With HSE12s, we obtain for CrSi2-type TaGe2 (under 20 GPa pressure) a theoretical band gap of 0.00 eV. As measured, TaGe2 (C40, P6222) at ambient pressure has a band gap of 0 eV (a metal, no gap).
With HSE, we obtain for tetragonal LiSr2CuO4 (P4/mmm) (keeping the LiSr2AgO4 lattice) a theoretical band gap of 1.80 eV.
With HSE, we obtain for γ'-MoC (P63/mmc) (at 12 GPa) a theoretical band gap of 0.00 eV. Measurements on MoC (NaCl type, Fm-3m) at ambient pressure find a band gap of 0 eV (a metal, no gap).
With HSE, we obtain for 2H-CuAlO2 (under 8 GPa pressure) a theoretical band gap of 3.70 eV.